DFT results

compound	case	theory	remark	result
nitrogen-on-oxygen substitutional defect in InGaZnO<sub>4</sub> (amorphous, low density, 4.75 g/cm³)	at an O site originally bonded to Ga at 1.83 Å, Zn at 2.00 Å, In at 2.06 Å	r2SCAN meta-GGA	a learned potential made the glass; not checked against measurements, and a related check on crystals missed; a single hole may be bound too weakly; one site in one model	(+/0) donor level below the conduction band 1.35 eV; (0/-) acceptor level below the conduction band 0.23 eV; (+/0) donor level above the valence band 0.25 eV; (0/-) acceptor level above the valence band 1.37 eV
gas-phase dissociation MoH2Cl⁺ (rearranged) → MoHCl⁺ (rearranged) + H	-	ωB97M-V//ωB97X-D3(BJ)	not checked against measurements	dissociation energy at 0 K 2.47 eV
single gas-phase pair of neutral Ru and Te atoms	lowest electronic state found, relative to the separate atoms	scalar-relativistic r2SCAN	not checked against measurements	two-body interaction energy at 0.35 Å separation 8751.7 eV; two-body interaction energy at 0.4 Å separation 6029.6 eV; two-body interaction energy at 0.45 Å separation 4351.0 eV; two-body interaction energy at 0.5 Å separation 3237.8 eV; two-body interaction energy at 0.6 Å separation 1851.3 eV; two-body interaction energy at 0.7 Å separation 1064.3 eV
an isolated pair of neutral P and Cu atoms	lowest electronic state found, spin-unrestricted	scalar-relativistic MP2	unlike r2SCAN's	difference between the numbers of majority- and minority-spin electrons at 0.8 Å 0.00